Computed values

[PBE0-D3(BJ)/SMD//B3LYP-D4] reaction in water in which H2O2, acting with the F⁻ anion, oxidizes the Ge–Si bond of GeH(OH)2-SiH3 (a molecular model of SiGe), 3 further explicit waters, etchant at 1 mol/L, its parts already together, multistep oxidation (remark: this method missed its lab check; no saddle was found, so a constrained structure stands in for it): Gibbs free energy of TS2 (Ge–Si bond cleavage) relative to the separated reactants at 25 °C = 40.8 kJ mol⁻¹, Gibbs energy at 25 °C of the third activated complex (formation of the Si–O bond and transfer of hydrogen) taking the separated reactants as zero = 36.6 kJ mol⁻¹, Gibbs free energy of TS4 (Si–F cleavage and H transfer) relative to the separated reactants at 25 °C = 48.9 kJ mol⁻¹
[ωB97X-D3(BJ)] intermediate of the gas-phase silylation Rh(MeCp)(chd) + SiH4 → Rh(SiH3)(chd) + MeCpH, singlet, whose only reacting bonds are the old Rh-C and the new Rh-Si, off the path; MeCpH: 1-methylcyclopentadiene, chd: 1,3-cyclohexadiene: Rh-C internuclear distance for the bond broken in going from reactants to products = 2.22 Å, Rh-C MBO (bond broken on reaction) = 1.80, H-Si internuclear distance for the bond broken in going from reactants to products = 2.09 Å, H-Si MBO (bond broken on reaction) = 0.22, Rh-Si bond distance (bond that forms during the reaction) = 2.29 Å, Mayer bond order of the new Rh–Si bond made by the reaction = 0.83